- Li₂BF₅ (space group Fddd), Ge atom occupying a B lattice site, substituted fraction x = 1/4: SOGGA total spin magnetic moment of the cell 1 Bohr magnetons, maximum local spin moment 0.369 Bohr magnetons
- InCu₄La (space group Cmmm): SevenNet-0 (machine-learned potential) mean atomic volume 17.8 Å³ per atom
- NbPtS2Se2 (space group Pm), sheet, 3 layers: r2SCAN+D3(BJ) average DOS within approximately ±0.2 eV of the Fermi level 0.522 states/eV per atom
- Ba3In5 (space group P63/mmc), neutral Ba vacancy (14-fold site), 32-atom cell, Ba-rich: MACE-MPA-0 (machine-learned potential) defect formation enthalpy ΔHf 1.83 eV